| compound | symmetry | theory | shear modulus G [GPa] | Young's modulus (Y) [GPa] | Poisson coefficient | crystal density [g/cc] | incompressibility K [GPa] | universal anisotropic index |
|---|---|---|---|---|---|---|---|---|
| CaPd3F9 | Cc | DFT-r2SCAN | 15.5 | 41.4 | 0.33 | 4.73 | 39.9 | 1.5 |